At the HSE06 on r²SCAN geometries level, a Zn atom (bonded to 4 O; 3.86 Å from the defect) at interstitial H (charge -1; as H on metal; nearest metals In at 1.9 Å, Ga at 1.9 Å, Zn at 2.6 Å, Ga at 2.8 Å and Zn at 3.1 Å) in amorphous In-Ga-Zn-O (In:Ga:Zn = 1:4:1) (remark: such values missed their lab check; a learned potential made the glass; usually not the lowest form at this charge; includes a lasting rearrangement of the glass) shows a C_Q (e²qQ/h) of ⁶⁷Zn of 15.6 MHz. According to r²SCAN ΔSCF on r²SCAN+rVV10 geometries, an S atom (bonded to H and C, and to Zn of the surface) of intact adsorbed EtSH on clean wurtzite ZnO(101̄0) (adsorbate coverage of 0.75 per nm²) (remark: its lab check passed, but had no case like this; at best metastable, as a reacted form is lower) has a S 2p3/2 binding energy (referenced to the vacuum level of the adsorbate-free surface, calibrated to one measured line) of 169.57 eV. At the r²SCAN+rVV10 level, the removal of one surface atom as Co(g) on CoSi₂(111) (Si/Co/Si trilayer termination) + 3.6 S/nm² (adsorbed on the bare surface) (1.10 nm² supercell) (remark: not checked against measurements; a rebuilt layer, which a real surface needn't reach; an upper bound) shows a lowest-energy removal cost among the sites examined, any ligands taken off the surface of 5.89 eV. According to DD-r²SCAN, the Lu–W complex (Lu_Hf–W_Hf) in monoclinic HfO₂ (lowest formation energy configuration for each q) (remark: not checked against measurements) has a (+1/0) level relative to the valence band maximum of 3.39 eV, a pressure coefficient of the (+1/0) charge transition level with respect to the valence band edge of 13 meV/GPa and a rate of change with pressure of E_C − E_T for the (+1/0) level of -5 meV/GPa. At the rev-vdW-DF2 level, the reaction AlH(N(CH3)2)2* → AlH(N(CH3)2)* + N(CH3)2* on Al-terminated NiAl(100) shows a transition-state Al–N bond length for the bond being broken of 3.27 Å, a ν‡ (magnitude of the imaginary frequency, fixed slab) of 107 1/cm, a q_ads(TS), net Bader charge of -1.55 e and a ZPE correction to E_a,fwd of -0.07 eV. At the transition-state theory on r²SCAN+rVV10 level, the reaction W-O + H2S → W-SH + H-O of one molecule with one W-O bond in a-WO₃ (one scissile bond of 1.94 Å selected for a low-lying transition state, with 5 O around the target W and 2 W around the leaving O, whose other bond is at 105° to it) (remark: not checked against measurements; a learned potential made the glass; other bonds change too; its cells are open ones, with large voids; may be several orders of magnitude too high; the search is unsure in glasses with a metal; the attacked bond doesn't fully break; no tunnelling or back reaction) shows a base-10 logarithm of the unimolecular rate constant in s⁻¹ for reaction of the pre-reactive complex at 25 °C of 2.3. At the r²SCAN+rVV10 level, Zn-alloyed rock-salt CaO containing 2 Zn in place of Ca per 16 formula units (one quasi-random cell, stress-free, space group Fmm2) (remark: not checked against measurements) shows a mean distance between zinc and its coordinating neighbours of 2.281 Å, a minimum bond length around Zn of 2.216 Å, an effective number of nearest neighbors around Zn of 5.9, a maximum Zn displacement from the ideal position of 0.07 Å, a mean distance between calcium and its coordinating neighbours of 2.366 Å and a minimum bond length around Ca of 2.325 Å. According to G0W0@ωB97X-D3(BJ)//ωB97X-D3(BJ), gaseous Me2NNH2 (name: 1,1-dimethylhydrazine) has a binding energy of occupied level 7 counted down from the HOMO, degenerate levels counted once of 15.7 eV, a binding energy of occupied level 8 counted down from the HOMO, degenerate levels counted once of 16.7 eV and a binding energy of occupied level 9 counted down from the HOMO, degenerate levels counted once of 17.3 eV. According to r²SCAN, an O atom (bonded to 1 In and 3 Ga; to 1 In and 2 Ga without the defect; 3.33 Å from the defect) at an O vacancy (charge +2; the missing O was bonded to 3 Ga; nearest metals Ga at 1.9 Å, Ga at 2.2 Å, Ga at 2.6 Å, In at 2.8 Å and Ga at 3.1 Å) in amorphous In-Ga mixed oxide with a molar In-to-Ga ratio of 1:2 (remark: not checked against measurements; a learned potential made the glass; includes a lasting rearrangement of the glass; without the cell's charged background, about 0.2 eV higher per unit of positive charge; with the core hole its sign may differ) has a ΔE_B(O 1s, initial state) with respect to the pristine-film O average of 0.01 eV and a ΔE_B(O 1s, initial state) with respect to the same site in the defect-free cell of 0.18 eV. At the r²SCAN on HSE06 geometries level, Co on Hf's site in HfZrO4 (space group Pc) (polar orthorhombic phase, Hf and Zr in alternate (001) planes, charge -1, spin 2, about C1 symmetry, nucleus: O with 1 Co at 1.86 Å, 1 Hf at 2.19 Å and 1 Zr at 2.23 Å, 1.86 Å from the atom with the most spin) (remark: in a test radical the isotropic part was over 25% off the all-electron value) shows an isotropic ¹⁷O hyperfine constant A_iso of -21.4 MHz and an A_dip(¹⁷O) (A∥ = A_iso + 2A_dip) of 3.04 MHz. According to HSE06 on r²SCAN geometries, an O atom (bonded to 1 In and 2 Ga; 3.69 Å from the defect) at interstitial H (charge -1; as a hydroxyl; nearest metals Ga at 2.1 Å, Ga at 2.3 Å, In at 2.4 Å, Zn at 2.7 Å and Zn at 3.2 Å) in amorphous In-Ga-Zn-O (In:Ga:Zn = 2:3:1) (remark: such values missed their lab check; a learned potential made the glass; the structure isn't a minimum in HSE06; metals trap two of the electrons, and in HSE06 such forms are almost never as stable as charge +1) has a nuclear quadrupole coupling constant C_Q of ¹⁷O of 5.63 MHz. At the ωB97X-D3(BJ) level, the gas-phase silylation Sc(N(CH3)2)3 + SiH4 → Sc(N(CH3)2)2(SiH3) + HN(CH3)2 shows an activation entropy at 298 K and 1 bar relative to the separated reactants on the singlet surface of -125.5 J/(mol K) and a ZPVE term in the enthalpy barrier for the singlet channel with respect to infinitely separated reactants of -1.0 kJ/mol. According to HSE06, the F–Y complex (F_O–Y_Ge) in alpha-quartz GeO₂ (charge -1, spin 1/2, about C1 symmetry, nucleus: O with 2 Ge at 1.74 to 1.79 Å, 1.79 Å from the atom with the most spin) (remark: this charge is never the stable one) has a smallest-magnitude principal value of the ¹⁷O hyperfine tensor of -66.6 MHz, an oxygen-17 hyperfine interaction tensor eigenvalue with the middle absolute value of -67.6 MHz, a largest-magnitude principal value of the ¹⁷O hyperfine tensor of -140 MHz and a core-polarization contribution to the ¹⁷O isotropic hyperfine coupling constant of 19.2 MHz. According to rev-vdW-DF2//r²SCAN+rVV10, the reaction O-SiHCl2* + H2O → O-SiHCl(OH)* + HCl (co-reactant's ligand exchange; following O-H* + SiHCl3 → O-SiHCl2* + HCl; the grafted Si is bonded to one O of the surface) on hydroxylated α-Al2O3(0001), with 15.3 bridging OH per nm² (1.37 nm² cell) (remark: r2SCAN+rVV10 missed its lab check on barriers) has an intrinsic activation energy (adsorbed state to transition state) of 0.51 eV, an E(TS) − E(separated reactants) of -0.14 eV, a reverse activation energy from an intermediate of 0.54 eV and an overall ΔE‡ including the desorption step (greatest rise from any state to any that follows it) of 0.57 eV. At the r²SCAN level, a Ga atom (bonded to 3 O; to 4 O without the defect; 1.26 Å from the defect) at an O vacancy with one H 4.0 Å away (charge -1; as H on metal; the missing O was bonded to 2 Ga and 2 Zn; the metals nearest to the vacant site are Ga at 1.3 Å, Zn at 1.8 Å, Zn at 2.0 Å, Zn at 3.1 Å and Ga at 3.6 Å) in amorphous In-Ga-Zn-O (In:Ga:Zn = 1:3:6) (remark: not checked against measurements; a learned potential made the glass; metals trap two of the electrons, and in HSE06 such forms are almost never as stable as charge +1; includes a lasting rearrangement of the glass; without the cell's charged background, about 0.2 eV higher per unit of positive charge; with the core hole its sign may differ) shows a ΔE_B(Ga 1s, initial state) with respect to the pristine-film Ga average of 0.11 eV and a ΔE_B(Ga 1s, initial state) with respect to the same site in the defect-free cell of 0.28 eV. According to ωB97M-V//r²SCAN+rVV10, dicobalt hexacarbonyl tert-butylacetylene adsorbed on bare β-Si3N4(0001) (coverage 0.67 per nm², reacted: split into Co2C12H9O6 (on N and Si) and H (on N), 1 C-H bond opened) (remark: not checked against measurements; the surface is metastable, as it has a lower form; other products may be lower) has an E_ads for reactive adsorption from the gas phase (negative if exothermic) of -7.28 eV.